First-principles data

Compound  Space group  Method  Calculated minimum vertical gap between the valence and conduction bands [eV]  Calculated Eg (with SOC) [eV]
In4Sb3P  Pmm2, No. 25  hybrid DFT (HSE06)  0.25  0.07